Computed values

Crystal, Functional, Remark, Result
Ni3Re gate electrode on SiO2, r2SCAN with HSE06 band edges, a learned potential made the glass; doubtful, p-type SBH 4.839 eV
P4/nmm LaOF(100)/I-42d ZnSnP2(110) interface, r2SCAN+rVV10 with HSE06 band edges, -, valence band offset Ev(LaOF) − Ev(ZnSnP2) -2.95 eV; conduction band offset Ec(LaOF) − Ec(ZnSnP2) 1.73 eV
AlBe gate electrode on HfO2, r2SCAN, a learned potential made the glass, "Φm,vac (separated metal slab) 4.114 eV; unrelaxed W_sep 2.787 J/m^2"
AlAs0.6875P0.3125–GaAs0.875Sb0.125 heterointerface grown on GaAs(001), HSE06 with spin–orbit coupling, -, conduction band offset Ec(GaAs0.875Sb0.125) − Ec(AlAs0.6875P0.3125) 0.030 eV; valence band offset Ev(AlAs0.6875P0.3125) − Ev(GaAs0.875Sb0.125) -0.903 eV; calculated bandgap of AlAs0.6875P0.3125 1.930 eV; calculated bandgap of GaAs0.875Sb0.125 1.057 eV